{"compound": "Ba2RhH6", "space_group": "Fm-3m, no. 225", "method": "DFT (r2SCAN)", "volumetric mass density [g/cc]": 4.90, "energy relative to competing phases [meV atom⁻¹]": -27, "atomisation energy per atom [eV/atom]": 3.26, "N(E_F) [per eV per atom]": 0.16}
{"compound": "GaGe2Si15Te2", "space_group": "C2/m, no. 12", "method": "r²SCAN+D4", "volumetric mass density [g/cc]": 3.35, "energy relative to competing phases [meV atom⁻¹]": 27}